First-principles data

* Ba<sub>2</sub>Pt<sub>3</sub>, slab cut parallel to the (110) plane, about 7 Å thick, with Ag for the outermost Pt: DFT (LDA) vacuum work function 3.15 eV
* CaLaPt4In2 [P-6m2], (11-20) surface, 4.6 Å film: HISS vacuum work function 3.56 eV
* K<sub>3</sub>Sb<sub>2</sub> (110) surface [C2/c], 12.9 Å film: DFT-r2SCAN vacuum work function 2.47 eV
* W2MoN3 [P-6m2], (11-20) surface, 5.7 Å film: r2SCAN+rVV10 vacuum work function 4.58 eV
* Hf2ZrIn3 [Cmmm], (010) surface, 19.7 Å film: DFT-r2SCAN vacuum work function 3.95 eV
* CaPtSi (010) surface [P2<sub>1</sub>/c], 8.6 Å film: MS1 vacuum work function 3.43 eV
* Mg<sub>3</sub>Y<sub>3</sub>Cu<sub>2</sub>Ga (10-10) surface [P-62m], 19.3 Å film: r2SCAN+D3(BJ)-ATM vacuum work function 3.19 eV
* Y<sub>5</sub>Te, slab cut parallel to the (110) plane, about 13 Å thick, with La for the outermost Y: DFT-PBEsol vacuum work function 2.94 eV
* Ru<sub>3</sub>Ir (11-20) surface [P-6m2], 4.0 Å film: DFT-HSE06 vacuum work function 4.50 eV
* CaGaAl<sub>2</sub> (001) surface [Pnma], 11.3 Å film: DFT-r2SCAN vacuum work function 3.75 eV
* TiMo3Ga2C2 [P3m1], (11-20) surface, 4.5 Å film: DFT (LDA) vacuum work function 4.16 eV
* δ-Pd<sub>2</sub>Al<sub>3</sub> (10-10) surface [P-3m1], 18.2 Å film: v2-sregTM vacuum work function 4.57 eV
* AuSn<sub>3</sub>Sb (001) surface [P2<sub>1</sub>/c], 17.8 Å film: r2SCAN+rVV10 vacuum work function 4.26 eV
* titanium orthosilicate (TiSiO<sub>4</sub>), slab cut parallel to the (010) plane, about 9 Å thick (on the ordered crystal's own axes), with Se for the outermost O: DFT-r2SCAN (remark: doubtful) vacuum work function 5.23 eV
* In<sub>2</sub>GaTeSe<sub>2</sub>, neutral gallium vacancy (next to 1 In, 2 Se and 1 Te) in a sheet, 36-atom cell: DFT-r2SCAN (remark: doubtful) vacuum work function 5.73 eV
* Bi2InSbTe6, (010) film, about 10 Å thick (on the ordered crystal's own axes), with Sc for the outermost Sb: DFT-r2SCAN vacuum work function 4.04 eV